We ran optB88-vdW//rev-vdW-DF2 on adsorbed Al(CH3)3 on Mo(321) with preadsorbed F at 10.8 atoms/nm² (1.11 nm² cell) (remark: the same calculation in rev-vdW-DF2 missed its lab check on clean surfaces; a pose with a barely broken bond is lower; an adsorbed state may be short-lived; it may split as it lands) and found that its Ead (negative = bound) is -0.76 eV.
We ran RPBE//rev-vdW-DF2 on Ru(PhEt)(chd) adsorbed on Ru(10-15) precovered with 5.9 CO per nm² (1.69 nm² cell, PhEt: ethylbenzene, chd: 1,3-cyclohexadiene) (remark: the same calculation in rev-vdW-DF2 missed its lab check on clean surfaces; a bond is so stretched that an adsorbate may be little more than its pieces; an adsorbate's ring lies on the surface, and has nearly left its metal) and found that its Ead (negative = bound) is 0.55 eV.
We ran RPBE//rev-vdW-DF2 on Rh(EtCp)(cod) adsorbed on Rh(111) precovered with 5.7 NH per nm² (1.57 nm² cell, cod: 1,5-cyclooctadiene) (remark: the same calculation in rev-vdW-DF2 missed its lab check on clean surfaces) and found that its Ead (negative = bound) is 0.47 eV.
We ran RPBE//rev-vdW-DF2 on HCOOH adsorbed on Ir(111) precovered with 3.9 CO per nm² (1.03 nm² cell) (remark: the same calculation in rev-vdW-DF2 missed its lab check on clean surfaces) and found that its Ead (negative = bound) is 0.22 eV and its ΔΔE_ads vs. clean surface (positive = weaker binding) is 0.27 eV.
We ran RPBE-D3//r2SCAN+rVV10 on H2O2 on the GaN(0001) surface with 3/4 ML OH and 1/4 ML H2O on the top Ga atoms (coverage 0.95 per nm², intact) (remark: not checked against measurements; the slab has an unscreened polarization field; the surface is metastable, as it has a lower form; at best metastable, as a reacted form is lower in r2SCAN+rVV10) and found that its energy of adsorption, negative when adsorption is favorable is -0.69 eV.